Compound & System & experimental value & Functional & Remark & Top optical phonon [cm⁻¹] \\
\hline
3R-GaSe & +1.6% uniaxial strain along [11-20], other dimensions held & unstrained GaSe (γ, R3m): highest zone-centre phonon = 307.4 cm⁻¹ (single crystal, 298 K, A1 mode, Raman scattering) & rVV10 & without LO-TO splitting & 283 \\